PBE gives a two-dimensional structure of TiSeTe a mean 2D Young's modulus of 51.00 N/m.